Calculated properties

compound; case; theory; remark; result
asymmetric Σ3 (445̄)//(2̄2̄7) tilt boundary about [11̄0] in BCC Mo; -; DFT-PBEsol; not checked against measurements; W_sep 5.94 J m⁻²
a-MoO₃ surface (4.1 OH nm⁻²) representing the native oxide of molybdenum; "reaction [C4H9O3P]H* + MoO2Cl2 → [C4H9O3P]MoO2Cl* + HCl at a full inhibitor layer of butylphosphonic acid (bound by BuPO3H2 + OH* → PC4H10O3* + H2O; 3.4 per nm²), 1.46 nm² cell"; optB88-vdW//r2SCAN+rVV10; "not checked against measurements; from a constrained structure, not a true saddle; one patch of a glass that a learned potential made"; "transition-state energy relative to the separated reactants -0.28 eV; surface reaction barrier starting from the adsorbed state 0.45 eV"